{"compound": "Ga3AlN2As2", "space_group": "No. 6", "system": "under biaxial strain of +2% in the (001) plane, other dimensions fixed", "method": "PET-OMat-S (machine-learned potential)", "energy relative to the unstrained cell [meV/atom]": 8.026, "mean in-plane stress, positive in tension [GPa]": 3.707}